First-principles data

[r2SCAN+rVV10] C7H11KO9S [P-1, triclinic]: computed band gap = 3.4 eV
[DFT (r2SCAN)] NdPt3B [P4mm, tetragonal]: Im ε_inter at ħω = 3 eV = 17, Im ε_inter at ħω = 5 eV = 6.9
[DFT (r2SCAN)] SrLa2Zn6 [P6/mmm, hexagonal]: average volume per atom = 23 Å³ per atom
[DFT (r2SCAN)] CuSi2P3 [Imm2, orthorhombic]: main component V_zz of the EFG tensor at Cu = 3.07 ×10²¹ V/m², η_Q(Cu) = 0.39, Cu quadrupolar coupling constant C_Q (absolute value) = 16.3 MHz, highest pure quadrupole resonance frequency of copper = 8.35 MHz, main component V_zz of the EFG tensor at Si = -2.04 ×10²¹ V/m², η_Q(Si) = 0.03